DFT results

We ran DFT (PBEsol) on the ledge along [1-10] on the (110)-oriented surface of cubic ruthenium aluminide (space group No. 221) (vicinal (4 4 -1), terrace width = 11.9 Å, step height = 1 layer, unreconstructed, minimum-energy edge termination (PBEsol, midpoint μ), CN_min = 7 (Al), Al excess vs bulk + terraces = 0.5 atoms/period, site: Ru with CN = 9, r_cut = 3.09 Å) and found that its outward displacement from the bulk position normal to the vicinal surface is -0.06 Å, its average change from bulk in the lengths of bonds to neighboring atoms is -0.7 % and its mean energy of the filled d states (EF set to zero) is -1.80 eV.
When the open step along [11-2] on the (111) surface of Cu (space group Fm-3m) (unreconstructed, one layer high, from the vicinal (243) surface with terraces 7.6 Å wide, for the Cu atom with 10 neighbours within 3.03 Å) is calculated with DFT (PBEsol), the outward displacement from the bulk position normal to the vicinal surface is 0.04 Å, the average change from bulk in the lengths of bonds to neighboring atoms is -0.2 % and the mean energy of the filled d states (EF set to zero) is -2.69 eV.